DFT results

Calculations on the (10-11) surface of Mn3GeAs2 [P63/mmc] with DFT (r2SCAN) yield a work function of 4.71 eV.
Calculations on a (103)-oriented Ni2IrPt surface [P4/mmm] with DFT (r2SCAN) yield a work function of 4.99 eV.
Calculations on a (510)-oriented Pr3Tm2Ru2 surface [C2/c] with DFT (r2SCAN) yield a work function of 3.11 eV.
With DFT (r2SCAN), we obtain for the (130) surface of NiPd4 [I4/m] a work function of 4.62 eV.
Calculations on the (131) surface of MoTc2B [Cmcm] with DFT (r2SCAN) yield a work function of 4.52 eV.
Calculations on the (110) surface of La2OsC [P4/mbm] with DFT (r2SCAN) yield a work function of 2.27 eV.
With DFT (r2SCAN), we obtain for the (111) surface of Mn2C [Pbcn] a work function of 3.81 eV.
With DFT (r2SCAN), we obtain for the (107) surface of ZrNi3P3 [I4/mmm] (no spin) a work function of 4.60 eV.
With DFT (r2SCAN), we obtain for the (001) surface of NbPtAl [Cmcm] a work function of 4.10 eV.
With DFT (r2SCAN), we obtain for a (110)-oriented ScNi3Cu2 surface [P2_13] a work function of 4.05 eV.
With DFT (r2SCAN), we obtain for a (201)-oriented WSi surface [P2_13] a work function of 4.64 eV.
With DFT (r2SCAN), we obtain for the (001) surface of Pt2GeSi [P21/m] a work function of 4.73 eV.
Calculations on a (110)-oriented pyrochlore iridate Y2Ir2O7 surface with DFT (r2SCAN) yield a work function of 4.46 eV.
Calculations on a (01-12)-oriented Zr2W3Os surface [R-3m] with DFT (r2SCAN) yield a work function of 4.00 eV.
Calculations on the (043) surface of VMo2N5 [Cmcm] with r2SCAN+rVV10 yield a work function of 5.41 eV.
Calculations on a (110)-oriented antiperovskite Sc3InN surface with DFT (r2SCAN) yield a work function of 2.79 eV.
Calculations on the (112) surface of Er4WN4 [P4/nmm] with DFT (r2SCAN) yield a work function of 2.72 eV.
Calculations on a (111)-oriented MnCo4Al5 surface [P4/mmm] with DFT (r2SCAN) yield a work function of 4.65 eV.
With DFT (r2SCAN), we obtain for a (10-17)-oriented Zr3Ga2N2 surface [R-3m] a work function of 3.20 eV.
Calculations on a (001)-oriented MgB2C surface [Cmcm] with DFT (r2SCAN) yield a work function of 2.99 eV.
With DFT (r2SCAN), we obtain for the (001) surface of TaWCoPb [P4/nmm] a work function of 4.43 eV.
With DFT (r2SCAN), we obtain for a (100)-oriented Zr3Cu4Sn4 surface [I-42m] a work function of 4.21 eV.
With DFT (r2SCAN), we obtain for a (10-2)-oriented Sc3C2 surface [C2/m] a work function of 3.53 eV.
Calculations on a (111)-oriented ThFeGe2 surface [P2_1/m] with DFT (r2SCAN) yield a work function of 3.99 eV.